1. SnBiSbTe₄ (space group R3m, #160), neutral bismuth vacancy defect, 28-atom cell, chemical potentials of the pure elements: r2SCAN+rVV10 (remark: doubtful: it includes the strain energy of another functional's geometry) formation energy E_f 1.93 eV
2. Ta₃CN₂ (space group Pmm2, #25), neutral carbon-on-nitrogen antisite defect (site 3 of 3), 24-atom cell, chemical potentials of the pure elements: SevenNet-l3i5 (machine-learned potential) formation energy E_f 2.21 eV
3. HfZr₃N₄ (space group P1̄, #2), neutral nitrogen vacancy defect (next to 2 Hf and 4 Zr), 32-atom cell, chemical potentials of the pure elements: MACE-MPA-0 (machine-learned potential) formation energy E_f 3.14 eV
4. Si-III, neutral oxygen in an interstitial position, 32-atom cell, chemical potentials of the pure elements: r²SCAN formation energy E_f -3.28 eV